r2SCAN run on CaMg2Zr3N6 [Fddd] finished: formation energy = -1.6 eV/atom
r2SCANh run on IrIn14La16TlO48 [P-1] finished: formation energy = -2.7 eV/atom
r2SCAN run on LiCuAl [Imma] finished: formation energy = -0.2 eV/atom
r2SCAN run on CuRu2Cl6 [Cm] finished: formation energy = -0.7 eV/atom